DFT results

Compound	Symmetry	System	Method	Remark	Result
Sc₂S	P6₃/mmc	(10-10)-oriented surface, 11.9 Å film	GGA-PBEsol	-	work function Φ 3.02 eV
BaMgB₂O₅	C2	La atom occupying a Ba lattice site (La_Ba), 1 in 6	r2SCAN+D4	doubtful: it includes the strain energy of another functional's geometry	substitution energy 1.55 eV